First-principles data

compound	symmetry	case	method	mean atomic volume [Å^3/atom]
ordered CdS$_{0.25}$Se$_{0.75}$	C2/m, #12	-	DFT (PBEsol)	21.7
ZrHfSc$_6$Mg$_4$	I4/mmm, #139	-2% biaxial strain in the (001) plane	r2SCAN meta-GGA	23.3
InBAs$_2$	P3m1, #156	-	PET-OMat-S (machine-learned potential)	20.8
RuMo$_3$Nb$_4$	Pmmm, #47	+1% biaxial strain in the (001) plane	PET-OMat-S (machine-learned potential)	16.9